crystal	symmetry	theory	remark	energy of mixing from ZrIr2Co and ZrIr2Fe in the P4/mmm structure [meV/atom]	Poisson's ratio (Hill average)	longitudinal speed of sound in a polycrystal [km/s]	transverse speed of sound in a polycrystal [km/s]	elastic Debye temperature [K]
Co2FeIr6Zr3	C2/m, #12	DFT-PBEsol	not the ground state	-1.183	0.277	5.317	2.953	401.9